## Ti₂HfScSb₂ (space group I4mm)
rev-vdW-DF2 results
electronic density of states near the Fermi level (within about 0.4 eV): 0.847 states/eV per atom

## AlFeRuTi (space group I-4m2)
r2SCAN meta-GGA results
electronic density of states near the Fermi level (within about 0.4 eV): 0.788 states/eV per atom
near-EF spin polarization: -73.73 %
maximum local spin moment: 1.498 μ_B

## AlGa₂N₂As (space group P3m1)
HSE06 hybrid DFT results
electronic density of states near the Fermi level (within about 0.4 eV): 0.078 states/eV per atom

## Ga₂Cu₄Pt₅Ni (space group C2/m)
r2SCAN+SOC results
electronic density of states near the Fermi level (within about 0.4 eV): 0.422 states/eV per atom

## Pd₂LaAs₂ (space group Fmmm)
r2SCAN meta-GGA results
electronic density of states near the Fermi level (within about 0.4 eV): 0.325 states/eV per atom
highest Gamma-point phonon wavenumber of the calculated cell: 232.1 1/cm

## Mo₃NbS₈ (space group R3m)
r2SCAN+D3(BJ) results
electronic density of states near the Fermi level (within about 0.4 eV): 0.319 states/eV per atom
highest Gamma-point phonon wavenumber of the calculated cell: 421.3 1/cm

## Hf3Rh6Zn2Ga (space group Immm), at 15 GPa
TM results
electronic density of states near the Fermi level (within about 0.4 eV): 0.405 states/eV per atom

## Cu₂AuPtPd (space group Cm)
GGA-PBEsol results
electronic density of states near the Fermi level (within about 0.4 eV): 0.592 states/eV per atom
Voigt–Reuss–Hill shear modulus: 49.02 GPa
aggregate Young's modulus Y (VRH): 135.8 GPa
highest Gamma-point phonon wavenumber of the calculated cell: 212.2 1/cm
energy relative to the composition-weighted average of Pd₂AuCu₂ and Pt₂AuCu₂ in their C2/m forms: -1.870 meV per atom
Poisson's ratio (Hill): 0.385